DFT results

Formula & Space group & Functional & Remark & Energy of mixing from BaTiO3 and SrTiO3 in the R3m structure [meV/atom] \\
\hline
BaSr$_2$Ti$_3$O$_9$ & P3m1 & r²SCANh & doubtful: it includes the strain energy of another functional's geometry & 7.669 \\
BaSrTi$_2$O$_6$ & R3m & hybrid DFT (HSE06) & doubtful: it includes the strain energy of another functional's geometry & 10.18 \\